Simulation summary

crystal & space group & system & theory & remark & result \\
\hline
Ca2Lu2Si2O9 & P21/c & - & PBEsol, at the ground state's structure & - & estimated energy of the trivalent cerium 5d state below the bottom of the conduction band 0.43 eV \\
HgCdP$_{4}$ & P2$_{1}$/c & - & r²SCAN+rVV10 & - & heat of formation -0.08 eV/atom \\
UHf$_{3}$C$_{4}$ & Pmmm & (201) surface plane & r2SCAN & - & E$_{surf}$ 1.59 J m⁻² \\
Cu$_{3}$PSe$_{2}$S$_{2}$ & Fmm2 & - & r2SCAN & - & volume 18.7 Å3/atom \\
CaGe3Se6 & R3 & - & r2SCAN & - & heat of formation -0.62 eV/atom \\
WRu$_{2}$Zn & Fm$\bar{3}$m & - & PBEsol & - & calculated VBM–CBM gap 0.00 eV \\
TlAsF$_{6}$ & R$\bar{3}$m & - & r2SCAN & - & K$_{0}$ 22 GPa \\
Y$_{5}$IrSn$_{3}$ & P6$_{3}$/mcm & - & r2SCAN & the magnetic order is undecided & total magnetic moment per atom 0.01 μ_B/atom \\
Ca$_{4}$Cu$_{3}$Ga & Amm2 & - & r2SCAN & - & volume 24.4 Å3/atom \\
Co$_{2}$V$_{2}$O$_{7}$ & P$\bar{1}$ & - & r2SCAN & - & mass density 4.25 g/cm³; energy relative to the most stable decomposition products 25 meV atom⁻¹; cohesive energy of the solid 5.57 eV/atom \\
half-Heusler ZrNiSn & F$\bar{4}$3m & He at an interstitial site & r2SCAN & - & binding energy for single-He insertion -1.48 eV; ΔV on adding one He atom 3.9 Å3; change in total magnetic moment of the cell on adding one He atom 0.00 μ_B \\
MgCr$_{2}$Pd$_{5}$Pt$_{4}$ & P4/mmm & (001) surface plane & r2SCAN & - & E$_{ad}$ (intact CO$_{2}$, r2SCAN) -0.81 eV \\